Task: estimate the DFT-r2SCAN result for Na$_2$PtCuAl$_4$Ge$_2$ (No. 99).
Answer: theoretical density 5.07 g/cm^3, E$_{compound}$ − E$_{competing}$ phases 108 meV atom⁻¹, E$_{coh}$ 3.74 eV/atom and D(E$_F$) 0.33 per eV per atom

Q: What does r²SCAN+rVV10 give for sodium ozonide (NaO$_3$) (No. 54)?
A: The theoretical density is 2.35 g/cm^3, the E$_{compound}$ − E$_{competing}$ phases is 51 meV atom⁻¹ and the E$_{coh}$ is 3.06 eV/atom.

Task: estimate the r²SCAN+rVV10 result for Be$_3$Se$_2$S (No. 36).
Answer: theoretical density 3.72 g/cm^3, E$_{compound}$ − E$_{competing}$ phases 15 meV atom⁻¹ and E$_{coh}$ 4.38 eV/atom

Task: estimate the DFT-r2SCAN result for intermetallic VZn (No. 129).
Answer: theoretical density 6.89 g/cm^3, E$_{compound}$ − E$_{competing}$ phases 122 meV atom⁻¹, E$_{coh}$ 3.04 eV/atom and D(E$_F$) 0.62 per eV per atom